## Mn2FeCo3Si2 (space group Pn-3m)
r²SCAN results
magnetization M: 1.1 μ_B/atom

## Hf5 In1 La3 S10 Se3 (space group Fmm2)
r²SCAN results
magnetization M: 0.0 μ_B/atom

## Li1 N2 Na1 Sn2 (space group Pm)
r²SCAN+rVV10 results
magnetization M: 0.0 μ_B/atom

## Ge1 K1 Nb1 O5 (space group P-1)
r²SCAN results
magnetization M: 0.0 μ_B/atom

## Sr3Sc2O6 (space group I4/mmm)
r²SCAN results
magnetization M: 0.0 μ_B/atom

## (H3O)2SnCl6·8H2O (space group P21/c)
r²SCAN+rVV10 results
magnetization M: 0.0 μ_B/atom

## AlNb3(PO4)6 (space group R3)
r²SCAN results
magnetization M: 0.0 μ_B/atom

## In1 Se2 Ta1 (space group P-6m2)
r²SCAN results
magnetization M: 0.0 μ_B/atom

## As5 Ga13 O32 (space group P-1)
r²SCAN+rVV10 results
magnetization M: 0.0 μ_B/atom

## Ba1 Pd1 Se2 (space group Cmcm)
r²SCANh results
magnetization M: 0.0 μ_B/atom

## Ba1 O4 Zn3 (space group Ama2)
r²SCAN+rVV10 results
magnetization M: 0.0 μ_B/atom

## Be2 Nd1 Pt3 (space group Pnma)
r²SCAN results
remark: 4f moments left out
magnetization M: 0.0 μ_B/atom

## Ru7 Sc1 Ti6 (space group R-3)
r²SCAN results
magnetization M: 0.0 μ_B/atom

## Hf1 O4 Pb2 (space group P4_2/mbc)
HSE results
magnetization M: 0.0 μ_B/atom

## BaAu2GeSe4 (space group I222)
r²SCAN+rVV10 results
magnetization M: 0.0 μ_B/atom

## As6 Mg1 Ru6 Sc4 (space group Im-3m)
r²SCAN results
remark: the magnetic order is undecided
magnetization M: 0.1 μ_B/atom